At the LDA level, the (010) surface of Mg3Zn2O5 [Immm] (8.5 Å film) (remark: doubtful: the cell isn't fully relaxed) shows a CBM depth below vacuum of 2.9 eV. At the r²SCAN+D4 level, the (100) surface plane of gamma′-Cu3Al (film 8.3 angstroms in thickness) shows a calculated band gap of 0.0 eV. According to PBEsol, the (11-20) surface plane of trigonal SrBi2O6 [P-31m] (film 8.4 angstroms in thickness) has a surface energy σ of 1.0 J/m^2. According to PBE, Fe substituting for Al in Ti3W3Al2C4 [P-3m1] (25% Fe) has an electronic density of states near the Fermi level (within about 0.4 eV) of 0.414 states/eV per atom, a spin polarization ratio near the Fermi energy of -2.71 %, a total spin moment per cell of 1.552 μ_B and a maximum site-projected spin moment of 1.864 μ_B. According to SCAN, the point defect Au(Ca) in tetragonal CaMgF4 [I41md] (on 1 of 4 sublattice sites) (remark: doubtful: it includes the strain energy of another functional's geometry) has a substitution energy of 10.0 eV. According to PBE, a thin (111)-oriented layer of LuH2 (t ≈ 14 Å, outermost H atoms replaced with N) has a workfunction of 6.2 eV. At the rev-vdW-DF2 level, W3MoSSe7 [P3m1] shows a lattice constant a of 3.285 Å and a unit cell dimension c of 25.99 Å. At the r2SCAN level, the neutral point defect V(Hf) in trigonal HfZrTiN3 [P3m1] (24-atom host supercell, chemical potentials taken from the elemental phases) (remark: doubtful: it includes the strain energy of another functional's geometry) shows an energy of formation of 2.5 eV. At the PBE level, tetragonal ZrTaC2 [P4/mmm] (remark: doubtful: it includes the strain energy of another functional's geometry) shows an E_mix (ref. TaC and ZrC, both Fm-3m) of -4.643 meV/atom. At the PBEsol level, the neutral point defect V(Pd) in vacancy-ordered double perovskite Cs2PdI6 (periodic cell with 36 atoms) shows an average outward relaxation of the first-neighbor shell around the defect of 0.380 Å and a maximum host-atom displacement of 0.380 Å. At the PET-MAD-S 1.6 (machine-learned potential) level, hexagonal Y3CdGaS7 [P63] shows a bulk elastic modulus of 57 GPa. In experiments on TiSi2 (Fddd), the work function is 3.95 eV. According to PBE, the (001) surface of C49 TiSi2 [Cmcm] (8.9 Å film) has a workfunction of 4.5 eV.